According to one-shot HSE06 on r²SCAN+rVV10 orbitals and geometries, a free-standing ZrO2 slab (parent phase: polar orthorhombic Pca21, orientation: (101), cation layers: 8) (polar axis c, with 1 × (O replaced by 2 F) on each face per 37 Å² cell, faces named by its polarization as cut) (remark: not checked against measurements; the film left that phase as it relaxed, and what it became depends on the search) has a surface excess energy per unit area, averaged over the top and bottom surfaces and referenced to the crystal and free HF and H2O at 0 K of 0.238 J m⁻², a relative energy ΔE with the bulk m-phase (P21/c) and isolated HF and H2O at 0 K as reference states of 131.1 meV per cation and a ΔE_rxn per O exchanged for 2 F (clean-slab reference, HF consumed, H2O formed, negative if favored) of -3.570 eV.
At the PBEsol on r²SCAN+rVV10 geometries level, a free-standing (201) film of 3 cation layers cut from antipolar orthorhombic (Pbca) Hf0.5Zr0.5O2 (indexed on a 10.0 × 5.2 × 5.1 Å cell, Hf and Zr in alternate planes, bare) (remark: not checked against measurements; the film left that phase as it relaxed, and what it became depends on the search) shows a slab energy in excess of the bulk crystal divided by the total area of both surfaces of 1.366 J m⁻², a relative energy ΔE referenced to monoclinic P21/c bulk of 1101.5 meV per cation and an absolute vacuum-level difference between the two surfaces of 0.04 eV.
At the r²SCAN+rVV10 level, a free-standing HfO2 slab (parent phase: polar orthorhombic Pca21, orientation: (101), cation layers: 8) (polar axis c, with 1 H2O taken up on each face per 36 Å² cell) (remark: not checked against measurements; includes the effect of the field from its faces' net charge; it may have no barrier to the lower form; only metastable) shows a surface excess energy per unit area relative to the parent crystal and gaseous H2O at 0 K, averaged over both sides of 1.242 J m⁻², a ΔE vs. bulk m-phase (P21/c) and free H2O at 0 K of 397.6 meV per cation and an E − E_min (E_min: lowest energy found for this film) of 22 meV per cation.